Calculated properties

[r2SCAN + harmonic transition-state theory] a regular Ga-O bond near the interface of amorphous SiO2 on β-Ga2O3(-201), 0.0 Å into the β-Ga2O3 from interface 1, total charge 0, reaction: Ga-O + HCl → Ga-Cl + H-O (remark: one path at one site in one model; the bonds that change differ from those named; only H's modes are counted; no tunnelling; not checked against measurements): KIE (k_H/k_D) of the forward reaction at 125 °C = 2.7, KIE (k_H/k_D) of the forward reaction at 400 °C = 2.0, ratio of reverse rate constants for H and D, k_r(H)/k_r(D), at 125 °C = 4.7, ratio of reverse rate constants for H and D, k_r(H)/k_r(D), at 400 °C = 2.6
[rev-vdW-DF2] 4H-SiC(0001) with one Si–OH bond at every outermost Si atom, band of the umbrella of CH3 bonded to N (mixed with the antisymmetric deformation of CH3 bonded to N; 6 modes per cell) at the reacting site after the step O-H* + Hf(NMe2)4 → O-Hf(NMe2)3* + HNMe2, computational cell 1.0 nm² in area (remark: not checked against measurements; an idealized termination; the product may have lower forms): IR band intensity per simulation cell (electric field along the surface normal) = 2.8 km/mol